Calculated properties

orthorhombic CdZn2HgSTe3 (space group Amm2) by Stillinger-Weber (force field) => cell volume per atom 28.5 Å³ per atom
rhombohedral Rb2FeRuO6 (space group R3m) by MACE-MPA-0 (machine-learned potential) => Debye characteristic temperature from elastic data 294.8 K
Hf6NiPt (space group Pm-3) by MS1 => electronic density of states near the Fermi level (within about 0.2 eV) 1.103 states/eV per atom
monoclinic Pd2InF8 (space group C2/m), -1% uniaxial strain along [010] by DFT-r2SCAN => distance from indium to the furthest atom in its first coordination sphere 2.083 Å, average transverse strain 0.374 %
orthorhombic TaVGa (space group Imma), -1% biaxial strain in the (100) plane by DFT-PBEsol => cell volume per atom 14.7 Å³ per atom
orthorhombic Y2Pd4AlGa3 (space group Amm2) by MACE-MPA-0 (machine-learned potential) => VRH shear modulus G 21.75 GPa, Hill-averaged Young's modulus 59.92 GPa, νH 0.378, longitudinal wave velocity of the polycrystalline aggregate 3.862 km/s, S-wave velocity of the polycrystalline material 1.712 km/s, Debye characteristic temperature from elastic data 216.4 K
tetragonal RbCsMgBrCl3 (space group I4mm), +3% biaxial strain in the (001) plane by PBEsol+D3(BJ)+SOC => lowest optical phonon frequency at Γ (imaginary shown as negative) 46.60 cm-1
orthorhombic CdZnTe2 (space group Pmm2), +2% biaxial strain in the (001) plane, other dimensions held by PET-OMat-S (machine-learned potential) => E(ε) − E(0) 6.333 meV/atom, mean in-plane stress (negative in compression) 1.486 GPa
tetragonal ZrNbSb (space group I4/mmm), -2% biaxial strain in the (100) plane by DFT-PBEsol => calculated band gap 0.00 eV
orthorhombic Bi2S3 by r2SCAN+D4 (remark: doubtful: it includes the strain energy of another functional's geometry) => formation enthalpy -0.51 eV atom⁻¹ [experiment: formation enthalpy -143.03 kJ/mol (298.15 K)]
tetragonal HfTiSi2S8 (space group I-4m2), -1.5% uniaxial strain along [100] by DFT-PBEsol (remark: without LO-TO splitting) => ω_max(Γ) 603 cm-1
cubic Tl2SiF6 by DFT-HSE06 => calculated minimum direct band gap 6.264 eV